First-principles data

Ca2LaGa3ZrSi2O14 (C2), temperature: 300 / PET-MAD, anharmonic (SCPH), on a structure that the potential relaxed and DFT didn't / anharmonicity score at 300 K for classical nuclei from SCPH with an ML potential 0.20